Calculated properties

Within DFT-r2SCAN, amorphous Co68Ta20W12 (remark: a learned potential made the glass; some cells are partly ordered) is found to have a phonon heat capacity C_v(100 K) in the harmonic approximation of 0.155 J/(g K), a phonon heat capacity C_v(150 K) in the harmonic approximation of 0.199 J/(g K), a phonon heat capacity C_v(200 K) in the harmonic approximation of 0.220 J/(g K), a phonon heat capacity C_v(250 K) in the harmonic approximation of 0.231 J/(g K), a phonon heat capacity C_v(300 K) in the harmonic approximation of 0.237 J/(g K) and a phonon heat capacity C_v(400 K) in the harmonic approximation of 0.244 J/(g K).